DFT results

Task: estimate the DFT (r2SCAN) result for LaRh6AlGe3 (space group P-6m2).
Answer: K0 185 GPa

Q: What does DFT (r2SCAN) give for MnSnSb2O8 (space group Cmmm)?
A: The K0 is 186 GPa.

Q: What does DFT (r2SCAN) give for SrTi(BO3)2 (space group R-3)?
A: The K0 is 120 GPa.

When AlPO4 (phase not stated) is measured, the bulk modulus is 36 GPa.
Task: estimate the DFT (LDA) result for AlPO4 (space group P21).
Answer: K0 14 GPa

Task: estimate the DFT (r2SCAN) result for RbHgAs (space group P63/mmc).
Answer: K0 29 GPa

Q: What does DFT (r2SCAN) give for WSn (space group P213)?
A: The K0 is 178 GPa.

Q: What does DFT (r2SCAN) give for Ta3Co (space group Pm-3n)?
A: The K0 is 211 GPa.

Q: What does DFT (r2SCAN) give for AcPt3 (space group Pm-3m)?
A: The K0 is 140 GPa.

Task: estimate the DFT (r2SCAN) result for Mg2Nb2O7 (space group P21/c).
Answer: K0 74 GPa

Task: estimate the r²SCAN+rVV10 result for Cs2TaNiSe4 (space group C2/c).
Answer: K0 20 GPa

Task: estimate the r²SCAN+rVV10 result for Bi2MnTe4 (space group R-3m).
Answer: K0 33 GPa

Q: What does DFT (r2SCAN) give for Y2GaTe (space group Cmcm)?
A: The K0 is 66 GPa.

Task: estimate the r²SCAN+rVV10 result for Sc5SbTe5 (space group C2/m).
Answer: K0 58 GPa

Task: estimate the r²SCAN+rVV10 result for Al2GeSe (space group I-42d).
Answer: K0 65 GPa

Q: What does DFT (r2SCAN) give for Tb2SiO4Se (space group Pbcm)?
A: The K0 is 121 GPa.

Task: estimate the DFT (r2SCAN) result for TiTaN2 (space group P4/mmm).
Answer: K0 328 GPa

Q: What does r²SCAN+rVV10 give for C54 titanium digermanide?
A: The K0 is 126 GPa.

Task: estimate the DFT (r2SCAN) result for TaRu4Zn3 (space group P4/mmm) (non-spin-polarized).
Answer: K0 227 GPa

Task: estimate the DFT (r2SCAN) result for ScW15Rh48 (space group Fmm2).
Answer: K0 305 GPa

Task: estimate the r²SCAN+rVV10 result for C4H10N2S (space group P2_1/c).
Answer: K0 13 GPa

Q: What does DFT (r2SCAN) give for Li2IrGa (space group F-43m)?
A: The K0 is 105 GPa.

Task: estimate the DFT (r2SCAN) result for Mn7Si3O14 (space group P2_1).
Answer: K0 119 GPa

Task: estimate the DFT (r2SCAN) result for Ca26NiO27 (space group Fm-3m).
Answer: K0 119 GPa

Task: estimate the DFT (r2SCAN) result for ZrFeAl (space group Imma).
Answer: K0 119 GPa

Q: What does DFT (r2SCAN) give for Mg31RuC48 (space group Cm)?
A: The K0 is 119 GPa.

Task: estimate the r²SCAN+U result for trirutile Cr2WO6.
Answer: K0 233 GPa

Task: estimate the DFT (r2SCAN) result for Cu3Au-type HfPt3.
Answer: K0 252 GPa

Q: What does DFT (r2SCAN) give for MoGa2 (space group Cmcm)?
A: The K0 is 164 GPa.

Q: What does DFT (r2SCAN) give for Ta2WB2 (space group P4/mbm)?
A: The K0 is 306 GPa.

Q: What does DFT (r2SCAN) give for MnCoAl (space group I4mm)?
A: The K0 is 151 GPa.

Task: estimate the DFT (r2SCAN) result for Au2Sn3 (space group P6_3/mmc).
Answer: K0 79 GPa

Q: What does r²SCAN+U give for Cr2Te4O11 (space group P2_1/c)?
A: The K0 is 59 GPa.